DFT results

Task: estimate the LAK result for tetragonal ordered Hf₀.₅Ti₀.₅O₂ [I4̄m2] (remark: doubtful: it includes the strain energy of another functional's geometry).
Answer: TiO₂–HfO₂ mixing energy (I41/amd endmembers as reference) 20.91 meV per atom